otherwise H-covered Si(001)-2×1, reaction SbCl3(g) → SbCl2* + Cl* (dissociative adsorption) at the two atoms of one dimer (bare Si and bare Si), 2.36 nm² cell by r2SCAN+rVV10 (remark: not checked against measurements) -> adsorption energy of the reactant before it reacts (negative values mean binding) -0.54 eV, reaction energy relative to the separated reactants -2.93 eV
α-cristobalite SiO2 cut along the (101) plane and hydroxylated to 4.9 Q³ Si–OH groups per nm², etch step (*O)3HfF + H2O(g) → (*O)2HfF(OH)···*OH (H2O adding across the Hf-O back bond; Hf in place of the reacting Si atom), in-plane cell area of 1.63 nm² by HSE06-D3(BJ)//r2SCAN+rVV10 with a ωB97M-V cluster correction (remark: not checked against measurements) -> ΔE_ads prior to reaction (< 0 when bound) -1.11 eV, reaction energy from separated reactants to product -0.36 eV